r2SCAN gives layered perovskite LiLaTiO₄ a second-order elastic constant C11 of 238 GPa, a second-order elastic constant C12 of 90.5 GPa, a second-order elastic constant C13 of 109 GPa, a second-order elastic constant C33 of 125 GPa, a second-order elastic constant C44 of 77.4 GPa and a second-order elastic constant C66 of 89.1 GPa.